Calculated properties

Crystal; Space group; System; Theory; Remark; Result
Ti2MnRh; P4/mmm; -; PBE; doubtful; N(E) within ~0.2 eV of E_F 0.251 states/eV per atom
Ta4NbC5; R-3m; -3% uniaxial strain along [0001], other dimensions held; AM05; -; "N(E) within ~0.2 eV of E_F 0.335 states/eV per atom; strain energy 18.75 meV per atom; stress along the uniaxial loading direction (positive for tension) -18.91 GPa"